First-principles data

According to transition-state theory on ωB97M-V//r2SCAN+rVV10, Hf(NO3)4 adsorbed on a full inhibitor layer of acetic acid (bound by AcOH + OH* → C2H3O2* + H2O; 6.7 per nm²) on amorphous HfO2 with 6.7 OH/nm² (1.19 nm² cell) (remark: not checked against measurements; one patch of a glass that a learned potential made; with estimated vibrations) has an Ea(molecular desorption, 250 °C) in the Arrhenius rate law of 1.71 eV, a 150 °C rate constant for desorption as the intact molecule, as log10(k/s⁻¹) of -0.5, a 250 °C rate constant for desorption as the intact molecule, as log10(k/s⁻¹) of 3.4 and a 350 °C rate constant for desorption as the intact molecule, as log10(k/s⁻¹) of 6.0. At the transition-state theory on optB88-vdW//r2SCAN+rVV10 level, H2 adsorbed on amorphous SiO2 with 4.1 OH per nm², carrying the product of O-H* + CoCp2 → O-Co(C5H5)* + CpH (1.45 nm² cell) (remark: not checked against measurements; one patch of a glass that a learned potential made; the precursor's own reaction is doubtful; the slab has a lower form) shows an Ea(molecular desorption, 250 °C) in the Arrhenius rate law of 0.71 eV, a 150 °C rate constant for desorption as the intact molecule, as log10(k/s⁻¹) of 7.3, a 250 °C rate constant for desorption as the intact molecule, as log10(k/s⁻¹) of 8.9, a 350 °C rate constant for desorption as the intact molecule, as log10(k/s⁻¹) of 10.0 and a 450 °C rate constant for desorption as the intact molecule, as log10(k/s⁻¹) of 10.8.